DFT results

formula; symmetry; system; lab value; method; formation energy [eV/atom]
CrF₆LiTl; P3̄; -; -; PBE+U; -2.67
H₂Mg; Pa3̄; -; H2Mg (rutile, P42/mnm): formation enthalpy = -75.3 kJ/mol; DFT-r2SCAN; -0.23
rutile VO2; P42/mnm; started as P21/c; formation enthalpy = -713 kJ/mol (tetragonal); DFT-PBE; -2.36
SnCuPF; P4/mmm; -; -; DFT-r2SCAN; -0.73